First-principles data

crystal; system; method; remark; result
polar o-ZrO2 co-doped on the cation sublattice with La (12.5%) and W (6.25%); zero stress, single Zr26La4W2O64 SQS, single domain, axis 1 ∥ long axis, axis 3 ∥ P (fluorite reference); DFT (LDA); not checked against measurements; "piezoelectric constant e33 -2.19 C/m²; piezoelectric constant e31 -0.79 C/m²; piezoelectric constant e32 -0.73 C/m²; piezoelectric constant e15 -0.01 C/m²; piezoelectric constant e24 1.18 C/m²"
polar o-HfO2 with 6.25% of the cations replaced by Tm and 1.56% of the O sites left vacant as compensation; zero stress, single Hf30Tm2O63 SQS, single domain, axis 1 ∥ long axis, axis 3 ∥ P (fluorite reference); DFT (PBEsol); not checked against measurements; "piezoelectric constant e33 -1.24 C/m²; piezoelectric constant e31 -1.30 C/m²; piezoelectric constant e32 -1.32 C/m²; piezoelectric constant e15 -0.18 C/m²; piezoelectric constant e24 0.65 C/m²"
wurtzite ZnS with Ca on 41.7% of the cation sites; stress-free, one quasi-random Zn28Ca20S48 cell, single domain; DFT (PBEsol); not checked against measurements; "piezoelectric constant e33 1.17 C/m²; piezoelectric constant e31 -0.18 C/m²; piezoelectric constant e15 -0.09 C/m²; e31,f -0.92 C/m²"
polar o-HfO2 co-doped on the cation sublattice with Ba (6.25%) and Nb (12.5%); zero stress, single Hf26Nb4Ba2O64 SQS, single domain, axis 1 ∥ long axis, axis 3 ∥ P (fluorite reference); DFT (PBEsol); not checked against measurements; "piezoelectric constant e33 -1.43 C/m²; piezoelectric constant e31 -2.27 C/m²; piezoelectric constant e32 -2.10 C/m²; piezoelectric constant e15 -0.36 C/m²; piezoelectric constant e24 0.59 C/m²"